We ran r²SCAN on triclinic NbTa2LaN6 [P-1, No. 2] and found that its formation enthalpy is -1.39 eV per atom.
We ran r²SCAN on triclinic Sc3TmO6 [P-1, No. 2] and found that its formation enthalpy is -3.87 eV per atom.
When tetragonal Bi15Mn7Ca38N15 [P4/mmm, No. 123] is calculated with GGA-PBEsol, the formation enthalpy is -0.93 eV per atom.
When ScAlTiO5 [Pnnm] is calculated with r²SCAN, the formation enthalpy is -3.39 eV per atom.
When hexagonal ScHSe [P-6m2, No. 187] is calculated with r²SCAN+rVV10, the formation enthalpy is -1.45 eV per atom.
When monoclinic Mo2YN5 [C2/c, No. 15] is calculated with r²SCAN, the formation enthalpy is -0.75 eV per atom.
When WMoCr2C4 [R-3m] (no spin) is calculated with r²SCAN, the formation enthalpy is 0.18 eV per atom.
When monoclinic Ti8C4N3 [C2/m, No. 12] is calculated with r²SCAN, the formation enthalpy is -1.38 eV per atom.